Within PBE+D3(BJ), a 2D sheet of skippenite (Bi₂Se₂Te) (thickness of 2 layers) is found to have a cleavage energy of 0.43 J/m2.

A 2D sheet of VWS₃Te [Pmn2₁] (1L) was studied in PBE+D3(BJ), where its cleavage energy equals 0.62 J/m2.

Within PBE+D3(BJ), a 2D sheet of Ga₂SeS [R3m] (thickness of 2 layers) is found to have a cleavage energy of 0.30 J/m2.

A 2D sheet of LiSbO₂ [P4mm] (thickness of 2 layers) was studied in rev-vdW-DF2, where its cleavage energy equals 0.22 J/m2.